DFT results

[r2SCAN+rVV10] orthorhombic HfO₄Sn [Cmmm]: density = 8.15 g/cm3, ΔE vs. competing phases = 34 meV/atom, cohesive energy of the solid = 6.46 eV per atom
[r2SCAN+rVV10] tetragonal Hg₂SiTe₄ [I4̄]: density = 6.96 g/cm3, ΔE vs. competing phases = -20 meV/atom, cohesive energy of the solid = 2.48 eV per atom
[r²SCAN] layered lithium niobite: density = 5.75 g/cm3, ΔE vs. competing phases = -116 meV/atom, cohesive energy of the solid = 6.03 eV per atom
[r²SCAN] rhombohedral AlCo₂Fe₂ [R3̄m]: density = 7.36 g/cm3, ΔE vs. competing phases = 41 meV/atom, cohesive energy of the solid = 4.75 eV per atom, total DOS at the Fermi energy = 0.41 per eV per atom
[HSEsol] tetragonal RuSb₁₆Si₇Zn₈ [I4̄]: density = 5.38 g/cm3, ΔE vs. competing phases = 149 meV/atom
[r2SCAN+U] monoclinic Mo₉O₂₆ [P2/c]: density = 4.24 g/cm3, ΔE vs. competing phases = -1 meV/atom
[r2SCAN+rVV10] Zn2BeO3 [Imm2]: density = 5.27 g/cm3, ΔE vs. competing phases = 59 meV/atom, cohesive energy of the solid = 4.67 eV per atom
[r²SCAN] TiNbFe4 [P-3m1]: density = 7.45 g/cm3, ΔE vs. competing phases = 9 meV/atom, cohesive energy of the solid = 5.08 eV per atom, total DOS at the Fermi energy = 0.76 per eV per atom
[r2SCAN+rVV10] rhombohedral InRh₃Se₂Sn [R3̄m]: density = 8.96 g/cm3, ΔE vs. competing phases = 31 meV/atom, cohesive energy of the solid = 4.61 eV per atom, total DOS at the Fermi energy = 0.20 per eV per atom
[r2SCAN+U] monoclinic Cu₁₅Mg₈MnO₃₂ [C2/m]: density = 4.57 g/cm3, ΔE vs. competing phases = 118 meV/atom
[r²SCAN] orthorhombic titanyl sulfate (TiO(SO₄)) [Pnma]: density = 2.76 g/cm3, ΔE vs. competing phases = 6 meV/atom, cohesive energy of the solid = 5.33 eV per atom; vs experiment: TiO(SO4) (orthorhombic, Pmn21): density = 2.96 g/cm³
[r²SCAN] tetragonal Ge₄Mn₃RuY₂ [P4̄m2]: density = 6.87 g/cm3, ΔE vs. competing phases = -7 meV/atom, cohesive energy of the solid = 4.61 eV per atom, total DOS at the Fermi energy = 0.30 per eV per atom
[r²SCAN] C15 CaNi₂ [Fd3̄m]: density = 5.80 g/cm3, ΔE vs. competing phases = -4 meV/atom, cohesive energy of the solid = 3.92 eV per atom, total DOS at the Fermi energy = 0.74 per eV per atom
[r²SCAN] hexagonal Bi₃Gd [P6₃/mmc]: density = 10.70 g/cm3, ΔE vs. competing phases = 169 meV/atom, cohesive energy of the solid = 3.09 eV per atom, total DOS at the Fermi energy = 0.56 per eV per atom
[r²SCAN] cubic ruthenium monosulfide (RuS) [F4̄3m]: density = 6.39 g/cm3, cohesive energy of the solid = 4.88 eV per atom, total DOS at the Fermi energy = 0.755 per eV per atom
[r²SCAN] orthorhombic dicobalt silicide: density = 7.75 g/cm3, ΔE vs. competing phases = 5 meV/atom, cohesive energy of the solid = 5.00 eV per atom, total DOS at the Fermi energy = 0.47 per eV per atom; vs experiment: density = 7.28 g/cm³ (273 K)
[r²SCAN] orthorhombic ORuZr₆ [Pmc2₁]: density = 6.99 g/cm3, ΔE vs. competing phases = 90 meV/atom, cohesive energy of the solid = 6.26 eV per atom, total DOS at the Fermi energy = 0.81 per eV per atom
[r²SCAN] Cr3Si-type Nb₃Si: density = 7.69 g/cm3, ΔE vs. competing phases = 84 meV/atom, cohesive energy of the solid = 6.40 eV per atom, total DOS at the Fermi energy = 1.30 per eV per atom; vs experiment: Nb3Si (Ti3P type, P42/n): density = 7.52 g/cm³ (from lattice parameters)
[r²SCAN] Hf3SnO8 [P1]: density = 9.29 g/cm3, ΔE vs. competing phases = 34 meV/atom, cohesive energy of the solid = 7.04 eV per atom
[r²SCAN] double perovskite IrLa₂O₆Zn: density = 8.32 g/cm3, ΔE vs. competing phases = 12 meV/atom, cohesive energy of the solid = 5.83 eV per atom
[r2SCAN+rVV10] orthorhombic Cs₂HfSe₃ [Cmcm]: density = 5.18 g/cm3, ΔE vs. competing phases = -70 meV/atom, cohesive energy of the solid = 4.35 eV per atom
[r2SCAN+rVV10] hexagonal B₆Sc₂Ta [P6/mmm]: density = 6.51 g/cm3, ΔE vs. competing phases = -25 meV/atom, cohesive energy of the solid = 7.01 eV per atom, total DOS at the Fermi energy = 0.17 per eV per atom
[r²SCAN] orthorhombic niobium oxide dibromide (NbOBr₂) [Immm], treated as non-magnetic: density = 4.39 g/cm3, cohesive energy of the solid = 4.75 eV per atom
[r²SCAN] orthorhombic GePtS [Pca2₁]: density = 9.70 g/cm3, ΔE vs. competing phases = -213 meV/atom, cohesive energy of the solid = 4.85 eV per atom
[r²SCAN] tetragonal As₃Dy₄S [I4/mmm]: density = 7.99 g/cm3, ΔE vs. competing phases = 0 meV/atom, total DOS at the Fermi energy = 0.20 per eV per atom
[r²SCAN] HoFe2Si2 [I4/mmm]: density = 7.18 g/cm3, ΔE vs. competing phases = -39 meV/atom, total DOS at the Fermi energy = 0.28 per eV per atom
[r2SCAN+rVV10] hexagonal Au₆Rb₃Se₅Tl [P6̄2c]: density = 7.72 g/cm3, ΔE vs. competing phases = 38 meV/atom, cohesive energy of the solid = 3.29 eV per atom
[r2SCAN+rVV10] monoclinic AlGaSe₃ [Cc]: density = 4.50 g/cm3, ΔE vs. competing phases = 5 meV/atom, cohesive energy of the solid = 3.82 eV per atom
[r²SCAN] B1 yttrium bismuthide: density = 7.83 g/cm3, ΔE vs. competing phases = -277 meV/atom, cohesive energy of the solid = 4.33 eV per atom, total DOS at the Fermi energy = 0.11 per eV per atom
[r²SCAN] orthorhombic CdK₂O₂ [Pbcn]: density = 3.88 g/cm3, ΔE vs. competing phases = -22 meV/atom, cohesive energy of the solid = 2.99 eV per atom
[r2SCAN+rVV10] rhombohedral GdLaN₂ [R3̄m]: density = 7.99 g/cm3, ΔE vs. competing phases = 34 meV/atom, cohesive energy of the solid = 6.21 eV per atom
[r²SCAN] CuHf6N4 [R-3m]: density = 13.11 g/cm3, ΔE vs. competing phases = 70 meV/atom, cohesive energy of the solid = 7.04 eV per atom, total DOS at the Fermi energy = 0.31 per eV per atom